Computed values

Calculations on a single gallium atom on the (0001) face of zinc with r2SCAN+rVV10 yield a distance to the nearest Zn atom (at its lowest site) of 2.68 Å, a height above the clean surface's outermost atom (at its lowest site) of 2.12 Å, a Bader charge (at its lowest site) of 0.18 e and a magnitude of its Hirshfeld spin moment (at its lowest site) of 0.00 μB.